Simulation summary

Q: What does hybrid DFT (HSE06) give for N replacing one S atom in isolated 1L puckered SnS (remark: not checked against measurements)?
A: The formation energy when neutral (from N2 gas and α-S) is 2.94 eV.

Task: estimate the r²SCAN+rVV10 result for 2% biaxially tensile-strained free-standing ML 2H-WSe2 containing one Re_W defect (remark: a lower bound, as the guest's own compounds aren't counted; not checked against measurements).
Answer: formation energy when neutral (W-rich, with Re from hcp Re) 1.48 eV and formation energy when neutral (Se-rich, with Re from hcp Re) -0.10 eV

Task: estimate the r²SCAN+rVV10 result for Sn on Se's site in free-standing monolayer InSe (remark: not checked against measurements).
Answer: formation energy when neutral (from α-Sn and solid Se) 2.87 eV

Task: estimate the rev-vdW-DF2 result for Br on Se's site in free-standing monolayer GaSe (remark: a lower bound, as the guest's own compounds aren't counted; not checked against measurements).
Answer: formation energy when neutral (Ga-rich, with Br from solid Br) 0.21 eV and formation energy when neutral (Se-rich, with Br from solid Br) 1.27 eV

Q: What does rev-vdW-DF2 give for Ge on Sn's site beside a vacancy of S in free-standing monolayer 1T-SnS2 (remark: a lower bound, as the guest's own compounds aren't counted; not checked against measurements)?
A: The formation energy when neutral (Sn-rich, with Ge from diamond-structure Ge) is 1.39 eV and the formation energy when neutral (S-rich, with Ge from diamond-structure Ge) is 0.84 eV.

Q: What does rev-vdW-DF2 give for Ni_Pt point defect in suspended monolayer 1T-PtSe2 (remark: not checked against measurements)?
A: The formation energy when neutral (from fcc Ni and fcc Pt) is 0.49 eV.

Task: estimate the rev-vdW-DF2 result for Pb_S in free-standing monolayer 2H-WS2 (remark: not checked against measurements).
Answer: formation energy when neutral (from fcc Pb and α-S) 3.21 eV

Task: estimate the r²SCAN+rVV10 result for 2% biaxially compressed free-standing ML 2H-MoS2 containing one Nb_Mo defect (remark: not checked against measurements).
Answer: formation energy when neutral (from bcc Nb and bcc Mo) -0.15 eV

Q: What does r²SCAN+rVV10 give for OH on the nitrogen site in freestanding monolayer h-BN (remark: not checked against measurements)?
A: The formation energy when neutral (from O2 gas, H2 gas and N2 gas) is -0.61 eV.

Q: What does hybrid DFT (HSE06) give for Au adatom, Se side, on free-standing monolayer Janus 2H-WSSe (remark: not checked against measurements)?
A: The formation energy when neutral (from fcc Au) is 2.53 eV.

Task: estimate the hybrid DFT (HSE06) result for C on S's site in free-standing monolayer PdS2 (pentagonal) (remark: a hybrid suits the metal reservoir poorly; a lower bound, as the guest's own compounds aren't counted; not checked against measurements).
Answer: formation energy when neutral (S-rich, with C from graphite) 2.77 eV and formation energy when neutral (Pd-rich, with C from graphite) 2.12 eV

Task: estimate the hybrid DFT (HSE06) result for Sb replacing one Sn atom in isolated 1L puckered SnSe (remark: not checked against measurements).
Answer: formation energy when neutral (from solid Sb and α-Sn) 1.32 eV